DFT results

formula; symmetry; theory; formation energy from the elements [eV per atom]
CsIBr2; P63/mmc; r²SCAN; -1.22
SrMgCu2; R3m; SevenNet-l3i5 (machine-learned potential); -0.07